rhombohedral PbTiO₃ in R3̄, at a temperature of 300 K | r²SCAN+rVV10 | median mean free path of heat-carrying phonons: 32 nm | median group velocity vg of the heat carriers: 2.2 km/s | κ-weighted median phonon relaxation time: 15 ps
ZrRuI6 in P31m, at 600 K | r²SCAN+rVV10 | median mean free path of heat-carrying phonons: 9.6 nm | median group velocity vg of the heat carriers: 1.5 km/s | κ-weighted median phonon relaxation time: 5.4 ps